MnAg11O2 (space group P2/m, No. 10)
functional: r²SCAN
mass density: 9.52 g cm⁻³
E_hull (compound itself excluded from the hull): 22 meV atom⁻¹
E_coh: 3.30 eV atom⁻¹
DOS(E_F): 0.22 per eV per atom